Computed values

| formula | symmetry | system | theory | remark | result |
|---|---|---|---|---|---|
| TiAlN₂ | #141 | one Ar atom captured by the Al monovacancy, Ar next to 6 N and 3 Ti and 5 Al, one Ti atom moved from its own site to a site of Al | r²SCAN | - | Bader charge on Ar -0.13 e; volume of the Ar atom's Bader basin 13.0 Å³ |
| a-HfAl₂O₅ | - | one Ar atom, at one cell's lowest site, centred 2.27 Å from the nearest atom of the undisturbed glass, closest contact Ar to O 2.67 Å, at rest | r2SCAN+rVV10 | a learned potential made the glass | Bader charge on Ar -0.04 e; maximum displacement d_max of any glass atom 0.42 angstrom; distortion energy of the glass matrix 0.42 eV |
| a-Sc₂O₃ | - | one Ar atom, at one cell's bottleneck, in a ring of 4 Sc and 4 O atoms, centred 1.71 Å from the nearest atom of the undisturbed glass, closest contact Ar to O 2.35 Å, at the transition state | r2SCAN+rVV10 | a learned potential made the glass; bonds of the glass change; a lower path may be missing | Bader charge on Ar -0.06 e; maximum displacement d_max of any glass atom 0.88 angstrom; distortion energy of the glass matrix 2.28 eV |
| an extra Ar atom in amorphous Ti35Al15N50 | - | in one cell, at the most stable site, with nearby atoms N 2.80, Al 2.87, N 3.03, N 3.04, Al 3.06, N 3.09, Al 3.11, Ti 3.14, N 3.15, N 3.17, Ti 3.32, Ti 3.43, Ti 3.74, Ti 4.02 Å away | r²SCAN | a most stable site has a host atom moved to another place, and a lower one may have been missed; a learned potential made the glass | Bader charge on Ar -0.09 e; approximate volume change per added Ar atom 2.7 Å³; greatest distance moved by a host atom (one of the nitrogen atoms) 3.48 angstrom |